{"formula": "CO2-III", "sg": "Cmce", "case": "-2.4% uniaxial strain along [100]", "xc": "HSE06+D3", "me* [m₀]": 0.71}
{"formula": "monoclinic Zn2Sn2SiO8", "sg": "C2/m", "case": "on the lattice of Cd2Sn2SiO8", "xc": "PBEsol+D3(BJ)", "me* [m₀]": 0.22}
{"formula": "monoclinic LaAlTiO5", "sg": "C2/c", "case": "on the lattice of LaAlSiO5", "xc": "r²SCAN", "remark": "doubtful", "me* [m₀]": 3.88}
{"formula": "tetragonal MgSn5O6", "sg": "P4mm", "case": "at 3 GPa", "xc": "DFT-LDA", "remark": "doubtful: the gap is so narrow that the bands may be inverted", "me* [m₀]": 0.29}
{"formula": "monoclinic InSbF6", "sg": "C2/m", "xc": "HSE", "remark": "doubtful: the cell may not be fully relaxed", "me* [m₀]": 0.51}
{"formula": "lithium niobate-type magnesium titanium trioxide", "case": "+0.75% uniaxial strain along [1-100]", "xc": "r²SCAN+rVV10", "remark": "doubtful: the k-points may have missed a band edge, or a crossing of bands", "me* [m₀]": 1.87}
{"formula": "orthorhombic Ba2CdAs2", "sg": "Ibam", "xc": "MS0", "me* [m₀]": 0.62}
{"formula": "CsScS2", "sg": "R-3m", "xc": "DFT-LDA", "me* [m₀]": 0.51}
{"formula": "TaNbO5", "sg": "Pm", "case": "+0.8% biaxial strain in the (001) plane", "xc": "r²SCAN", "remark": "doubtful", "me* [m₀]": 0.50}
{"formula": "rhombohedral Sr3V2O8 (strontium orthovanadate)", "sg": "R-3m", "case": "+3% biaxial strain in the (0001) plane, other dimensions held", "xc": "HSE", "me* [m₀]": 1.86}
{"formula": "t-zirconium(IV) oxide", "case": "+1.5% shear strain between [100] and [001]", "xc": "GGA-PBEsol", "me* [m₀]": 0.75}
{"formula": "orthorhombic N (elemental nitrogen)", "sg": "Immm", "xc": "rev-vdW-DF2", "me* [m₀]": 2.03}